* AlN(10-10), otherwise clean, reaction GaCl2* → GaCl* + Cl* (decomposition of an adsorbed fragment; the group's Cl moves to a surface Al atom that is three or more bonds from its site, and its Ga atom bonds to a surface N atom that is two bonds from its site) at two bonded surface atoms (Al-H and N-GaCl2), simulation cell of area 1.23 nm²: r2SCAN+rVV10 (remark: its k-points omit Γ, so the gap may be too wide; the initial surface has a lower form; the surface rearranged as it relaxed) highest occupied level of the slab relative to the vacuum level before the reaction -5.82 eV, slab LUMO energy relative to vacuum before the reaction step -2.93 eV
* monoclinic HfO2(001) hydroxylated to 7.6 bridging OH/nm², reaction O-H* + O-Ti(OiPr)3* → (O)2Ti(OiPr)2* + iPrOH (later ligand exchange; following O-H* + Ti(OiPr)4 → O-Ti(OiPr)3* + iPrOH; the grafted Ti is bonded to two O and one OH of the surface), simulation cell of area 1.06 nm²: r2SCAN+rVV10 highest occupied level of the slab relative to the vacuum level before the reaction -6.17 eV, slab LUMO energy relative to vacuum before the reaction step -2.14 eV, slab HOMO energy vs. vacuum after reaction (any gas-phase product removed) -6.15 eV, position of the reacted slab's lowest empty electronic state relative to E_vac after release of any product gas -2.48 eV
* (101)-oriented alpha-cristobalite SiO2 with a silanol number of 4.9 OH/nm2 (all single silanols), reaction O-SiH2(NHtBu)* + NH3 → O-SiH(NH2)(NHtBu)* + H2 (co-reactant's ligand exchange; following O-H* + SiH2(NHtBu)2 → O-SiH2(NHtBu)* + tBuNH2; the grafted Si is bonded to one O of the surface), simulation cell of area 1.63 nm²: r2SCAN+rVV10 highest occupied level of the slab relative to the vacuum level before the reaction -6.45 eV, slab LUMO energy relative to vacuum before the reaction step -1.18 eV, change in outward electric dipole moment per cell on forming the activated complex from the unreacted surface 0.42 e Å
* clean Si(001)-2×1, strained by +1.5% in its plane, neutral As atom on Si's site, simulation cell of area 2.44 nm²: r2SCAN+rVV10 (remark: a carrier lies partly on the slab's underside; its k-points omit Γ, so the gap may be too wide; the reference's carrier lies at the surface, so it depends on that one's depth) highest occupied level of the slab (with As in the fourth atomic layer (between the dimer rows), relative to vacuum) -5.01 eV, lowest unoccupied level of the slab (with As in the fourth atomic layer (between the dimer rows), relative to vacuum) -4.89 eV, highest occupied level of the slab (with As in the fourth atomic layer (under a dimer row), relative to vacuum) -5.04 eV, lowest unoccupied level of the slab (with As in the fourth atomic layer (under a dimer row), relative to vacuum) -4.85 eV